Computed values

Q: What does DFT-r2SCAN give for monoclinic NiRhPd (space group Cm)?
A: The nearest-neighbour bond length d(Ni–Rh) is 2.51 angstrom and the nearest-neighbour bond length d(Ni–Pd) is 2.58 angstrom.

Task: estimate the DFT-r2SCAN result for Ti2W2Mn (space group I4/mmm).
Answer: first-neighbor distance r(W–W) 2.69 angstrom and nearest-neighbour bond length d(Ti–Mn) 2.71 angstrom